We ran PBE0-D3(BJ) on r2SCAN+rVV10 geometries on one He atom in amorphous Al3O3N network (at one cell's lowest site, centred 2.26 Å from the nearest atom of the undisturbed glass, closest contact He to O 2.35 Å) (remark: not checked against measurements; a learned potential made the glass) and found that its solution energy (relative to the free gas, negative if bound) is 0.32 eV.

When a zirconium dopant on an aluminum site (ZrAl) in Al2Cu (I4/mcm) is calculated with RPBE on r2SCAN geometries (remark: not checked against measurements), the solution energy of Zr relative to bulk Zr and bulk Al is -0.61 eV.

When an extra Ba atom in organosilicate low-k glass (SiCOH) with one methyl group bonded to each Si (charge +1, Fermi level at mid-gap, mean over cells' lowest sites) is calculated with r2SCAN (remark: not checked against measurements; the glass is a bond-switching model), the solution energy with bulk barium as the reference state is -0.30 eV and the E_sol vs. isolated Ba atom is -2.31 eV.

When a cobalt dopant on a titanium site (CoTi) in Al3Ti (I4/mmm) (rich limits set by the pure elements or spontaneous vacancies, ignoring other compounds) is calculated with r2SCAN (remark: not checked against measurements), the E_sol(Co), Ti-rich, μ_Co = E_bulk(Co) is 1.53 eV and the E_sol(Co), Al-rich, μ_Co = E_bulk(Co) is -0.21 eV.

We ran PBEsol on r2SCAN geometries on Co interstitial in a-HfSiO4 (charge +1, Fermi level at mid-gap, mean over cells' lowest sites) (remark: not checked against measurements; a learned potential made the glass) and found that its solution energy with bulk cobalt as the reference state is 2.07 eV and its E_sol vs. isolated Co atom is -3.75 eV.

When Ag on N's site in TaN (P-6m2) (rich limits set by the pure elements or spontaneous vacancies, ignoring other compounds) is calculated with r2SCAN (remark: not checked against measurements; may not be converged with the cell's size), the E_sol(Ag), Ta-rich, μ_Ag = E_bulk(Ag) is 10.23 eV and the E_sol(Ag), N-rich, μ_Ag = E_bulk(Ag) is 12.88 eV.

We ran RPBE on rescaled r2SCAN geometries on an interstitial fluorine atom (F_i) in AlRh (Pm-3m) (most stable site, F next to 2 Al, F taken from F2 gas) (remark: not checked against measurements) and found that its E_sol (no ZPE) is 1.13 eV and its solution energy including r2SCAN zero-point energy is 1.17 eV.

When an extra Sb atom in porous organosilicate dielectric (SiCOH) with 2 CH3 : 3 Si (charge -1, Fermi level at mid-gap, mean over cells' lowest sites) is calculated with r2SCAN (remark: not checked against measurements; the glass is a bond-switching model), the solution energy with bulk antimony as the reference state is 3.64 eV and the E_sol vs. isolated Sb atom is 1.10 eV.

When H bound to the Si vacancy in RhSi (Pnma) (H next to 3 Rh, including the vacancy's formation, H taken from H2 gas, removed Si referred to the pure element) is calculated with RPBE on rescaled r2SCAN geometries (remark: not checked against measurements), the E_sol (no ZPE) is 2.55 eV and the solution energy including r2SCAN zero-point energy is 2.58 eV.

When interstitial Li in WSi2 (I4/mmm) is calculated with PBEsol on r2SCAN geometries (remark: not checked against measurements; may not be converged with the cell's size), the impurity formation energy of Li with μ_Li = E_bulk(Li) is 3.52 eV.

When interstitial B in Ni3Si (Pm-3m) (most stable site, B next to 6 Ni, B taken from α-rhombohedral B) is calculated with r2SCAN (remark: not checked against measurements), the E_sol (no ZPE) is 0.93 eV.

When a germanium dopant on an aluminum site (GeAl) in ScAl3 (Pm-3m) is calculated with r2SCAN (remark: not checked against measurements), the solution energy of Ge relative to bulk Ge and bulk Al is 0.33 eV.

When a palladium dopant on a silicon site (PdSi) in NiSi (Pnma) (rich limits set by the pure elements or spontaneous vacancies, ignoring other compounds) is calculated with RPBE on r2SCAN geometries (remark: not checked against measurements; may not be converged with the cell's size), the E_sol(Pd), Ni-rich, μ_Pd = E_bulk(Pd) is 0.10 eV and the E_sol(Pd), Si-rich, μ_Pd = E_bulk(Pd) is 1.02 eV.

We ran RPBE on r2SCAN geometries on Na interstitial in a-Ta50C25N25 (relaxed from the largest voids, mean over sites) (remark: not checked against measurements; a learned potential made the glass; the glass settled further at some sites) and found that its solution energy with bulk sodium as the reference state is 1.56 eV.

When one HF molecule in methylated silica glass (SiCOH) with equal numbers of methyl groups and Si atoms (simulation cell Si22C22O33H66) (at one cell's lowest site, centred 2.61 Å from the nearest atom of the undisturbed glass, closest contact H to O 1.70 Å) is calculated with rev-vdW-DF2 on r2SCAN+rVV10 geometries (remark: not checked against measurements; the glass is a bond-switching model), the solution energy (relative to the free gas, negative if bound) is -0.55 eV.

We ran PBE0-D3(BJ) on r2SCAN+rVV10 geometries on one H2O molecule in amorphous AlN network (at one cell's lowest site, centred 1.77 Å from the nearest atom of the undisturbed glass, closest contact H to N 1.47 Å) (remark: not checked against measurements; a learned potential made the glass; bonds of the glass change; for the intact gas, which may also react with the glass) and found that its solution energy (relative to the free gas, negative if bound) is 1.49 eV.